Crystal	Symmetry	Case	Theory	Result
ZrSeTe	P3m1	2D slab, 1-layer	PBE+D3(BJ)	average nearest-neighbour interatomic distance 2.754 angstrom; geometric thickness (center to center of the outermost atoms) 3.407 angstrom; unit-cell edge length a 3.827 angstrom
CaBiS2F	P4/nmm	sheet, 2 layers	PBE+D3(BJ)	average nearest-neighbour interatomic distance 2.508 angstrom; geometric thickness (center to center of the outermost atoms) 24.57 angstrom; average interlayer spacing 13.75 angstrom
2H-gallium arsenide(10-10) slab	-	3.4 Å thin film	DFT-LDA	average nearest-neighbour interatomic distance 2.395 angstrom; film thickness measured between the outermost atomic centers 1.791 angstrom; minimum atomic pair distance r_min 2.395 angstrom
RbLaF4	R-3m	(11-20) surface, 6.2 Å film	DFT-LDA	average nearest-neighbour interatomic distance 2.354 angstrom; film thickness measured between the outermost atomic centers 4.615 angstrom; minimum atomic pair distance r_min 2.223 angstrom
Sc5InN6	C2/m	(010) surface, 14.5 Å film	DFT (PBE)	average nearest-neighbour interatomic distance 2.168 angstrom; film thickness measured between the outermost atomic centers 12.81 angstrom; minimum atomic pair distance r_min 2.121 angstrom
η-AuSn4	Ccce	(001) surface, 9.8 Å film	DFT (PBE)	average nearest-neighbour interatomic distance 2.827 angstrom; film thickness measured between the outermost atomic centers 8.849 angstrom; minimum atomic pair distance r_min 2.769 angstrom
LaNi2Si	R-3m	(11-20) surface, 6.0 Å film	DFT (PBEsol)	average nearest-neighbour interatomic distance 2.425 angstrom; film thickness measured between the outermost atomic centers 4.183 angstrom; minimum atomic pair distance r_min 2.267 angstrom
hafnium zirconium niobium nitride HfZrNbN3	P3m1	(11-20) facet, 6.4 Å thin film	DFT (PBE)	average nearest-neighbour interatomic distance 2.129 angstrom; film thickness measured between the outermost atomic centers 4.793 angstrom; minimum atomic pair distance r_min 2.080 angstrom
intermetallic RuCo6(001) slab	C2/m	5.5 Å thin film	DFT (PBEsol)	average nearest-neighbour interatomic distance 2.388 angstrom; film thickness measured between the outermost atomic centers 4.493 angstrom; minimum atomic pair distance r_min 2.378 angstrom
β-nickel monoaluminide(110) slab	-	18.2 Å thin film	DFT (PBEsol)	average nearest-neighbour interatomic distance 2.457 angstrom; film thickness measured between the outermost atomic centers 16.35 angstrom; minimum atomic pair distance r_min 2.391 angstrom
hexagonal germanium dioxide(0001) slab	-	9.5 Å thin film	DFT (PBEsol)	average nearest-neighbour interatomic distance 1.743 angstrom; film thickness measured between the outermost atomic centers 7.101 angstrom; minimum atomic pair distance r_min 1.735 angstrom
NiAs-type CrSb	P63/mmc	(11-20) surface, 4.0 Å film	DFT (PBE)	average nearest-neighbour interatomic distance 2.705 angstrom; film thickness measured between the outermost atomic centers 2.914 angstrom; minimum atomic pair distance r_min 2.705 angstrom
Ga2Al3As2Sb3	Cm	(010) surface, 4.3 Å film	DFT (PBE)	average nearest-neighbour interatomic distance 2.521 angstrom; film thickness measured between the outermost atomic centers 3.043 angstrom; minimum atomic pair distance r_min 2.427 angstrom
indium gallium sulfide InGaS3	Cc	(010) facet, 13.3 Å thin film	DFT (PBEsol)	average nearest-neighbour interatomic distance 2.297 angstrom; film thickness measured between the outermost atomic centers 12.37 angstrom; minimum atomic pair distance r_min 2.166 angstrom
rhodium iridium oxide RhIrO4	Cmmm	(010) facet, 6.4 Å thin film	DFT (PBEsol)	average nearest-neighbour interatomic distance 1.947 angstrom; film thickness measured between the outermost atomic centers 5.737 angstrom; minimum atomic pair distance r_min 1.940 angstrom
tetragonal tungsten disilicide(110) slab	-	6.9 Å thin film	DFT (PBE)	average nearest-neighbour interatomic distance 2.542 angstrom; film thickness measured between the outermost atomic centers 4.680 angstrom; minimum atomic pair distance r_min 2.514 angstrom
titanium vanadium oxide TiVO4	Cmmm	(100) facet, 9.7 Å thin film	DFT (PBEsol)	average nearest-neighbour interatomic distance 1.853 angstrom; film thickness measured between the outermost atomic centers 8.907 angstrom; minimum atomic pair distance r_min 1.767 angstrom
TiOBr (titanium oxybromide)	Pmmn	2D slab, 2-layer-thick film	r²SCAN+D3(BJ)	average nearest-neighbour interatomic distance 2.210 angstrom; geometric thickness (center to center of the outermost atoms) 13.08 angstrom; average interlayer spacing 7.934 angstrom
Ag2GeO3 (silver metagermanate)	Pmmn	(100) facet, 7.6 Å thin film	DFT (PBEsol)	average nearest-neighbour interatomic distance 1.885 angstrom; film thickness measured between the outermost atomic centers 7.051 angstrom; minimum atomic pair distance r_min 1.679 angstrom
scandium copper aluminum oxide ScCu2AlO4	P-3m1	(11-20) facet, 4.5 Å thin film	DFT-LDA	average nearest-neighbour interatomic distance 1.822 angstrom; film thickness measured between the outermost atomic centers 3.042 angstrom; minimum atomic pair distance r_min 1.765 angstrom
ZrHf3CN3(11-20) slab	R3m	6.5 Å thin film	DFT (PBE)	average nearest-neighbour interatomic distance 2.148 angstrom; film thickness measured between the outermost atomic centers 4.833 angstrom; minimum atomic pair distance r_min 2.098 angstrom
FeB-type titanium monosilicide(100) slab	Pnma	9.8 Å thin film	DFT (PBE)	average nearest-neighbour interatomic distance 2.465 angstrom; film thickness measured between the outermost atomic centers 8.170 angstrom; minimum atomic pair distance r_min 2.387 angstrom
stishovite (silica)	P42/mnm	(001) facet, 6.7 Å thin film	r2SCAN meta-GGA	average nearest-neighbour interatomic distance 1.699 angstrom; film thickness measured between the outermost atomic centers 5.585 angstrom; minimum atomic pair distance r_min 1.651 angstrom
CrB-type tantalum monoboride(001) slab	-	4.7 Å thin film	DFT (PBEsol)	average nearest-neighbour interatomic distance 2.065 angstrom; film thickness measured between the outermost atomic centers 2.999 angstrom; minimum atomic pair distance r_min 1.804 angstrom
CdSb (cadmium antimonide)	Pbca	(001) facet, 8.7 Å thin film	DFT (PBE)	average nearest-neighbour interatomic distance 2.833 angstrom; film thickness measured between the outermost atomic centers 6.478 angstrom; minimum atomic pair distance r_min 2.804 angstrom
In3P2As	P3m1	(11-20) surface, 4.2 Å film	DFT (PBEsol)	average nearest-neighbour interatomic distance 2.507 angstrom; film thickness measured between the outermost atomic centers 2.834 angstrom; minimum atomic pair distance r_min 2.483 angstrom
ordered Zr0.5Ti0.5Ge(010) slab	Amm2	3.9 Å thin film	DFT (PBE)	average nearest-neighbour interatomic distance 2.688 angstrom; film thickness measured between the outermost atomic centers 2.253 angstrom; minimum atomic pair distance r_min 2.645 angstrom
intermetallic Ni3Sn4(001) slab	C2/m	15.0 Å thin film	DFT (PBEsol)	average nearest-neighbour interatomic distance 2.547 angstrom; film thickness measured between the outermost atomic centers 13.11 angstrom; minimum atomic pair distance r_min 2.458 angstrom
titanium niobium silicide TiNbSi4	Amm2	(010) facet, 7.0 Å thin film	DFT (PBEsol)	average nearest-neighbour interatomic distance 2.465 angstrom; film thickness measured between the outermost atomic centers 5.738 angstrom; minimum atomic pair distance r_min 2.368 angstrom
CoPtGeSi(110) slab	P4mm	9.3 Å thin film	DFT (PBEsol)	average nearest-neighbour interatomic distance 2.359 angstrom; film thickness measured between the outermost atomic centers 7.335 angstrom; minimum atomic pair distance r_min 2.250 angstrom
intermetallic TaMo	-	(010)-oriented film, ~9 Å thick ({110} of the parent cubic lattice), outermost Ta replaced by W	DFT (PBE)	average nearest-neighbour interatomic distance 2.720 angstrom; geometric thickness (center to center of the outermost atoms) 6.778 angstrom; distance from a substituted site to the nearest host atom in the film 2.738 angstrom
alpha-HgNa(001) slab	-	10.7 Å thin film	DFT (PBE)	average nearest-neighbour interatomic distance 3.186 angstrom; film thickness measured between the outermost atomic centers 8.588 angstrom; minimum atomic pair distance r_min 3.131 angstrom